Computed values

AlY2LaO (P4/mmm) was studied in r2SCAN, where its electrons per atom (filled shells, La 5d) equals 2.3, its band centre from the Fermi level (filled shells, La 5d) equals -2.05 eV, its electrons per atom (filled shells, La 4f) equals 0.1, its band centre from the Fermi level (filled shells, La 4f) equals -2.55 eV, its electrons per atom (filled shells, Y 4d) equals 1.9 and its band centre from the Fermi level (filled shells, Y 4d) equals -1.99 eV. Within r2SCAN+rVV10, SnRb2I2Br4 (I4/mmm) is found to have a hole mass (in the ab plane) of 1.9 m_e and a hole mass (along c) of 0.66 m_e.